Simulation summary

With r2SCAN+rVV10, we obtain for Cs4BiSbCl12 (space group I41/amd) an average net Bader charge per Cs atom of 0.87 e, an average net Bader charge per Bi atom of 1.71 e, an average net Bader charge per Sb atom of 2.32 e and an average net Bader charge per Cl atom of -0.63 e.
With r2SCAN, we obtain for Zr$_{3}$Pd$_{3}$Al$_{2}$ (space group P6$_{3}$/mcm, no. 193) an interband imaginary permittivity ε″ at 0.5 eV of 53, an interband imaginary permittivity ε″ at 0.75 eV of 42, an interband imaginary permittivity ε″ at 1 eV of 40, an interband imaginary permittivity ε″ at 1.25 eV of 27, an interband imaginary permittivity ε″ at 1.5 eV of 22 and an interband imaginary permittivity ε″ at 2 eV of 27.
With r2SCAN+U shifted to the HSE06 gap, we obtain for NaHf$_{2}$VF$_{11}$ (space group C2/m, no. 12) a direct absorption onset at α = 1 μm⁻¹ of 4.06 eV, a theoretical onset–gap separation (E$_{onset}$ − E$_{gap}$) of 0.01 eV, a direct absorption onset at α = 10 μm⁻¹ of 4.49 eV, an optical absorption coefficient for vertical transitions at a wavelength of 589 nm of 0.00 per μm and an ideal solar cell efficiency for a 0.5 μm thick absorber with direct absorption only of 0.0 %.
With r2SCAN+rVV10, we obtain for LiBi2Cl7 (space group P-1) an electron DOS mass m$_{de}$ of 1.0 m0, an effective DOS N$_{c}$ (T = 300 K) of 2.7e+19 per cm³, a gap to the next-higher conduction band of 0.41 eV, a hole effective mass of 2.0 m0, a m$_{dh}$* of 3.4 m0 and an effective density of states in the valence band at room temperature of 1.6e+20 per cm³.
Calculations on Pb(SeH)Br (space group C2/m, no. 12) with r2SCAN+rVV10 yield an electron effective mass of 0.56 m0.
Calculations on YPd (space group Pm-3m) with r2SCAN yield a mean atomic volume of 21.4 A^3/atom.
With r2SCAN+rVV10 shifted to the HSE06 gap, we obtain for Cs3Na2CuAs2 (space group P63/mmc) an index of refraction at 589 nm for light polarized perpendicular to the c-axis of 2.81 and a refractive index n in the crystallographic c direction at λ = 589 nm of 3.69.
Calculations on Tb$_{2}$AuAl$_{6}$Si$_{4}$ (space group R$\bar{3}$m, no. 166) with r2SCAN yield a shear modulus of elasticity of 52.2 GPa, an E-modulus of 131 GPa, a lateral contraction ratio ν of 0.26, a crystallographic density D$_{x}$ of 5.13 g/cc, a bulk modulus of 91.0 GPa and an A^U of 0.30.
Calculations on Ta$_{2}$NbRu$_{3}$ (space group Pmma, no. 51) with r2SCAN yield a reflectance at 450 nm of 57 %, a reflectance at 550 nm of 55 %, a reflectance at 633 nm of 56 % and a reflectance at 650 nm of 57 %.
With r2SCAN+rVV10, we obtain for Sr$_{2}$AgSb$_{2}$ (space group C2/m, no. 12) an avg. Bader vol. (Sr) of 21.2 Å^3, an avg. Bader vol. (Ag) of 27.0 Å^3 and an avg. Bader vol. (Sb) of 42.9 Å^3.
Calculations on Pd$_{3}$Cu$_{2}$Au$_{3}$ (space group Immm, no. 71) with r2SCAN yield a ⟨ε$_{2}$^inter⟩ (800–2500 nm) of 37.
Calculations on RuSi4P4 (space group P1) with r2SCAN yield a ruthenium electric field gradient (V$_{zz}$) of 2.40 ×10²¹ V/m², a (V$_{xx}$ − V$_{yy}$)/V$_{zz}$ at the Ru site of 0.59, an absolute value of eQV_zz/h at the ruthenium nucleus of 26.7 MHz and a highest Ru NQR frequency of 7.56 MHz.
With r2SCAN, we obtain for Zr$_{2}$Sb (space group C2/m, no. 12) a Zr–Zr nearest-neighbor distance of 2.89 Å and a minimum zirconium–antimony bond distance d$_{min}$ of 2.94 Å.
Calculations on Sc$_{2}$Fe$_{2}$GeSiB (space group Cm, no. 8) with r2SCAN yield a ΔE$_{f}$ of -0.49 eV atom⁻¹.
Calculations on Cs$_{2}$CaCl$_{4}$ (space group I4/mmm, no. 139) with r2SCAN+rVV10 yield a basal-plane hole effective mass of 11 m0 and a hole eff. mass (c direction) of 6.0 m0.
With r2SCAN+U, we obtain for Mn2SiO5 (space group Pnnm) an energy above the hull (EAH) of 34 meV/atom and a crystallographic density D$_{x}$ of 3.72 g/cc.
Calculations on Rb2EuBr5 (space group Pnma) with r2SCAN+rVV10 yield an average net Bader charge per Rb atom of 0.84 e, an average net Bader charge per Eu atom of 1.87 e and an average net Bader charge per Br atom of -0.71 e.
With r2SCAN+rVV10, we obtain for C$_{26}$H$_{19}$N$_{3}$O$_{6}$ (space group C2, no. 5) an avg. Bader vol. (C) of 9.6 Å^3, an avg. Bader vol. (H) of 5.9 Å^3, an avg. Bader vol. (O) of 17.9 Å^3 and an avg. Bader vol. (N) of 13.5 Å^3.
Calculations on Pd$_{3}$InAl (space group P2$_{1}$/m, no. 11) with r2SCAN yield a resistivity–mean free path product along the worst axis of 18.6 ×10⁻¹⁶ Ω m².
Calculations on CuMnIn$_{2}$Te$_{4}$ (space group I$\bar{4}$2m, no. 121) with r2SCAN+rVV10 yield a shear modulus of elasticity of 8.7 GPa, an E-modulus of 24.4 GPa, a lateral contraction ratio ν of 0.40, a crystallographic density D$_{x}$ of 5.57 g/cc, a bulk modulus of 39.1 GPa and an A^U of 0.25.
Calculations on GaSe$_{2}$ (space group P$\bar{1}$, no. 2) with r2SCAN+rVV10 yield a gallium electric field gradient (V$_{zz}$) of -6.96 ×10²¹ V/m², a (V$_{xx}$ − V$_{yy}$)/V$_{zz}$ at the Ga site of 0.45, an absolute value of eQV_zz/h at the gallium nucleus of 28.8 MHz and a highest Ga NQR frequency of 14.9 MHz.
Calculations on Sc$_{2}$NiRh (space group Fm$\bar{3}$m, no. 225) with r2SCAN yield an avg. Bader vol. (Sc) of 10.5 Å^3, an avg. Bader vol. (Ni) of 18.9 Å^3 and an avg. Bader vol. (Rh) of 24.7 Å^3.
Calculations on Sr2Zn3Ga4Sn (space group P-4m2) with r2SCAN yield a perceptual lightness L* of 81, a CIELAB a* of -2, a CIELAB b* of -2 and a chroma C* of 3.
With r2SCAN+U, we obtain for ZnCr(BO$_{3}$)$_{2}$ (space group R$\bar{3}$, no. 148) a zinc electric field gradient (V$_{zz}$) of -2.02 ×10²¹ V/m², a (V$_{xx}$ − V$_{yy}$)/V$_{zz}$ at the Zn site of 0.00, an absolute value of eQV_zz/h at the zinc nucleus of 5.97 MHz, a highest Zn NQR frequency of 1.79 MHz, a chromium electric field gradient (V$_{zz}$) of 8.16 ×10²¹ V/m² and a (V$_{xx}$ − V$_{yy}$)/V$_{zz}$ at the Cr site of 0.00.
Calculations on sodium tetrahydroxozincate(II) (space group P2$_{1}$/c, no. 14) with r2SCAN yield a bulk/shear modulus ratio of 1.92, a v$_{l}$ of 4.54 km/s, a transverse elastic wave velocity v$_{t}$ of 2.52 km/s, a v$_{m}$ of 2.80 km/s, a θ$_{D}$ of 394 K and a minimal lattice thermal conductivity (k$_{min}$) of 1.2 W/mK.
Calculations on Nb$_{2}$RuPt$_{6}$ (space group C2/m, no. 12) with r2SCAN yield a DOS at the Fermi level (SOC included) of 0.56 per eV per atom and an atomisation energy per atom including spin-orbit effects of 6.08 eV atom⁻¹.
With r2SCAN, we obtain for titanium aluminide (space group Pmma, no. 51) a mean atomic spin moment of titanium including its induced spin density of 0.86 μ_B.
Calculations on Ti$_{3}$AsN$_{2}$ (space group P6$_{3}$/mmc, no. 194) with r2SCAN yield a Ti 3d projected DOS at the Fermi level (states/eV per Ti atom) of 0.95, an As 4s projected DOS at the Fermi level (states/eV per As atom) of 0.018, an As 4p projected DOS at the Fermi level (states/eV per As atom) of 0.20 and a N 2p projected DOS at the Fermi level (states/eV per N atom) of 0.19.
Calculations on zirconium diiodide (space group P$\bar{1}$, no. 2) with r2SCAN+rVV10 yield an electron effective mass of 4.10 m0.
With r2SCAN, we obtain for Ca$_{8}$Ga$_{2}$Ge (space group C2/m, no. 12) an elastic stiffness C44 of 28.0 GPa, an elastic stiffness C55 of 10.2 GPa, an elastic stiffness C66 of 26.9 GPa, an elastic stiffness C15 of -8.2 GPa, an elastic stiffness C25 of 1.1 GPa and an elastic stiffness C35 of -2.6 GPa.
Calculations on BaScNpO$_{6}$ (space group P$\bar{3}$1c, no. 163) with r2SCAN shifted to the HSE06 gap + spin-orbit coupling yield a direct absorption onset at α = 1 μm⁻¹ of 2.88 eV, a theoretical onset–gap separation (E$_{onset}$ − E$_{gap}$) of 0.05 eV, a direct absorption onset at α = 10 μm⁻¹ of 3.97 eV, an optical absorption coefficient for vertical transitions at a wavelength of 589 nm of 0.00 per μm and an ideal solar cell efficiency for a 0.5 μm thick absorber with direct absorption only of 5.4 %.
Calculations on C$_{3}$H$_{5}$F$_{5}$N$_{2}$O$_{2}$V$_{2}$ (space group P2$_{1}$, no. 4) with r2SCAN+rVV10 yield an average net Bader charge per V atom of 2.21 e, an average net Bader charge per C atom of 0.65 e, an average net Bader charge per O atom of -0.83 e, an average net Bader charge per N atom of -1.35 e, an average net Bader charge per H atom of 0.33 e and an average net Bader charge per F atom of -0.74 e.